Simulation summary

At the r2SCAN+rVV10 level, a freestanding (001)-oriented monoclinic ZrO2 (P21/c) thin film with a thickness of 6 cation layers (1 HF adsorbed on each surface per 27 Å² cell) (remark: not checked against measurements) shows an average nearest-neighbour bond length in cation plane 1 counted inwards from the surface (mean of upper and lower faces) of 2.116 Å, an average nearest-neighbour bond length in cation plane 2 counted inwards from the surface (mean of upper and lower faces) of 2.141 Å and an average nearest-neighbour bond length in cation plane 3 counted inwards from the surface (mean of upper and lower faces) of 2.143 Å.